Computed values

crystal & case & functional & remark & I_IR per cell (E ⊥ surface) [km/mol] \\
\hline
α-cristobalite SiO2(101) with 4.9 single silanols per nm² & band of the Si-O stretch of OH bonded to Si (mixed with the bend of OH bonded to Si; motion of the slab's own bonds; 6 modes per cell) at the reacting site before the step Mo(CO)6 → Mo(CO)5* + CO, 1.6 nm² cell & r2SCAN+rVV10 & not checked against measurements & 470 \\
bare Mo(110) & band of the antisymmetric Mo-O stretch of O bonded to three Mo (the higher in wavenumber of 2 such; one mode per cell) at the reacting site after the step OMe* → O* + CH3* (earlier: OMe is adsorbed alone), 1.1 nm² cell & DFT-PBEsol & not checked against measurements; the product may have lower forms & 0.0 \\
β-phase Si3N4 (0001) surface with areal densities of 6.0 NH2/nm² and 6.0 NH/nm² & band of the wag of NH2 bonded to Si (one mode per cell) at the reacting site before the step N-Hf(NH2)(NMe2)2* + NH3 → N-Hf(NH2)2(NMe2)* + HNMe2 (earlier: Hf(NMe2)4 binds at N-H and loses NMe2 as HNMe2, then NH3 replaces the grafted group's NMe2 with NH2, releasing HNMe2), 1.5 nm² cell & rev-vdW-DF2 & not checked against measurements; less sure, as it couples to atoms that were held & 17 \\
a-InGaZnO4 terminated by OH at an areal density of 6.9 nm⁻² & band of the O-H stretch of hydrogen-bonded OH bonded to Ga (one mode per cell) at the reacting site before the step O-ZrCl3* + H2O → O-ZrCl2(OH)* + HCl (earlier: ZrCl4 binds at O-H and loses Cl as HCl), 1.2 nm² cell & DFT-PBEsol & not checked against measurements; one small patch, and a learned potential made the glass; other bonds also changed, which the equation doesn't show & 0.3 \\